Simulation summary

compound & space group & method & formation energy [eV/atom] \\
\hline
ordered Pb2HgSe2Te0.5S0.5 & Cm & r2SCAN & -0.39 \\